w-AlN, substitutional silicon on the aluminum site adjacent to substitutional yttrium on the aluminum site, defect charge of +1
functional: r²SCAN
remark: such values missed their lab check, which had only other elements
aluminum 2p initial-state core-level shift (CLS) in binding energy with respect to the pristine crystal, for the one atom with the lower value among 2 inequivalent types 3.5 Å from the center of the defect: 0.34 eV
initial-state chemical shift of the aluminum 2p binding energy, referenced to the perfect lattice, for the atom with the higher value of 2 distinct kinds lying 3.5 Å from the centre of the defect: 0.63 eV
initial-state ΔBE(Al 2p) vs. defect-free crystal (single atom at r = 4.0 Å from defect center): 0.60 eV
ΔE$_{B}$(Al 2p) relative to the perfect crystal (initial state, mean of 3 atoms 4.1 Å from the defect centre): 0.61 eV
initial-state ΔBE(Al 2p) vs. defect-free crystal (single atom at r = 4.2 Å from defect center): 0.29 eV
initial-state ΔBE(Al 2p) vs. defect-free crystal (single atom at r = 4.7 Å from defect center): 0.45 eV

zinc blende AlAs [F$\bar{4}$3m], substitutional tellurium on the arsenic site adjacent to an aluminum vacancy, defect charge of -2
functional: r²SCAN
remark: such values missed their lab check, which had only other elements; one k-point can split like atoms by about 0.3 eV
ΔE$_{B}$(Al 2p) relative to the perfect crystal (initial state, mean of 3 atoms 3.2 Å from the defect centre): -0.38 eV
ΔE$_{B}$(Al 2p) relative to the perfect crystal (initial state, mean of 6 atoms 4.1 Å from the defect centre): -0.78 eV
ΔE$_{B}$(Al 2p) relative to the perfect crystal (initial state, mean of 3 atoms 4.9 Å from the defect centre): -0.81 eV

sapphire (Al$_{2}$O$_{3}$), substitutional chlorine on the oxygen site adjacent to substitutional yttrium on the aluminum site, defect charge of +1
functional: r²SCAN
remark: such values missed their lab check, which had only other elements
aluminum 2p initial-state core-level shift (CLS) in binding energy with respect to the pristine crystal, for the one atom with the lower value among 2 inequivalent types 2.5 Å from the center of the defect: 0.42 eV
initial-state chemical shift of the aluminum 2p binding energy, referenced to the perfect lattice, for the atom with the higher value of 2 distinct kinds lying 2.5 Å from the centre of the defect: 0.49 eV
initial-state ΔBE(Al 2p) vs. defect-free crystal (single atom at r = 3.1 Å from defect center): 0.50 eV